First-principles data

Al7O2F17 (space group No. 5) by r2SCAN -> density 3.59 g/cm³, energy above competing phases 63 meV/atom, cohesive energy 5.49 eV/atom
Al5BiP4 (space group Pm) by r2SCAN+rVV10 -> density 3.61 g/cm³, energy above competing phases 51 meV/atom, cohesive energy 4.08 eV/atom, states at Fermi level 0.09 per eV per atom